Task: estimate the rev-vdW-DF2 result for F in place of one Si atom in the top plane of the Si-terminated tetragonal MoSi2(112) surface (F relaxes off the site).
Answer: height of F relative to the top atomic plane of the clean surface 0.86 Å, off-center displacement of F 2.11 Å, closest fluorine–silicon contact distance 1.66 Å, Bader charge on F -0.87 e and largest shift in a host atom's position 0.27 Å

Q: What does rev-vdW-DF2 give for atomic F on the Si-terminated C54-TiSi2(111) surface (axes a < b < c, the most weakly bound atom of an adsorbed layer of 4.4 F atoms/nm² (3 per cell), with the others left on the surface, most stable site) (remark: the clean surface is partly reconstructed; metastable, as a structure with another adatom moved lies lower)?
A: The height of F relative to the top atomic plane of the clean surface is 1.82 Å, the closest fluorine–silicon contact distance is 1.64 Å, the distance between F and its nearest F neighbour in the adsorbed layer is 4.78 Å and the Bader charge on F is -0.84 e.

Task: estimate the rev-vdW-DF2 result for F_Mo in Mo(111) (site depth 2.5 Å) (off-site relaxation of F) (remark: a host atom moved far off its site; metastable, as a structure with a displaced host atom lies over 1 eV lower).
Answer: height of F relative to the top atomic plane of the clean surface -3.22 Å, off-center displacement of F 1.07 Å, closest fluorine–molybdenum contact distance 2.10 Å, Bader charge on F -0.81 e and largest shift in a host atom's position 1.24 Å